Calculated properties

crystal & case & functional & remark & thermochemical threshold energy at 0 K [eV] \\
\hline
electron-impact fragmentation of CF3OCF3 gas into the cation CF3OCF2⁺ and the atomic anion F⁻ & parent molecule: bis(trifluoromethyl) ether & ωB97M-V//ωB97X-D3(BJ) & not checked against measurements & 10.12 \\
gas-phase EI fragmentation pathway SeCl2 + e⁻ → SeCl + Cl⁺ + 2e⁻ & - & ωB97M-V//ωB97X-D3(BJ) & not checked against measurements & 15.44 \\
gas-phase dissociative ionization e⁻ + tBuSH → StBu + H⁺ + 2 e⁻ & parent molecule: tert-butanethiol & r2SCAN-D4//ωB97X-D3(BJ) & not checked against measurements & 17.22 \\
gas-phase dissociative ionization e⁻ + CuCp(NH3) → Cu(NH3)⁺ + Cp + 2 e⁻ & - & r2SCAN-D4//ωB97X-D3(BJ) & not checked against measurements & 9.24 \\
gas-phase ion-pair formation e⁻ + Ti(SiMe3)Cl3 → TiCl3⁻ + SiMe3⁺ + e⁻ & - & ωB97M-V//ωB97X-D3(BJ) & not checked against measurements & 5.76 \\
gas-phase dissociative ionization e⁻ + AlMe(dmae) → Al(dmae) + CH3⁺ + 2 e⁻ & dmae: 2-dimethylaminoethoxo & B2GP-PLYP-D3(BJ)//ωB97X-D3(BJ) & not checked against measurements & 11.56 \\
reaction CoFCl2(g) + e⁻ → CoFCl(g) + Cl⁻(g) & - & ωB97M-V//ωB97X-D3(BJ) & not checked against measurements & -1.76 \\
gas-phase ion-pair formation e⁻ + TiCl(OMe) → Ti(OMe)⁺ + Cl⁻ + e⁻ & - & CCSD(T)//ωB97X-D3(BJ) & not checked against measurements & 7.92 \\
the gas-phase dissociative electron attachment e⁻ + SnMeF → SnMe⁻ + F & - & ωB97M-V//ωB97X-D3(BJ) & not checked against measurements & 4.26 \\
reaction CF3OH(g) + e⁻ → CF3O⁻(g) + H(g) & parent molecule: trifluoromethanol & PBE0-D3(BJ)//ωB97X-D3(BJ) & not checked against measurements & 0.54 \\
the gas-phase dissociative electron attachment e⁻ + InMe(NHtBu) → InMe + NHtBu⁻ & - & B2GP-PLYP-D3(BJ)//ωB97X-D3(BJ) & not checked against measurements & 0.66 \\
gas-phase dissociative ionization e⁻ + SiMe3(NHSiMe3) → SiMe3 + NHSiMe3⁺ (rearranged) + 2 e⁻ & - & r2SCAN-D4//ωB97X-D3(BJ) & not checked against measurements & 10.40 \\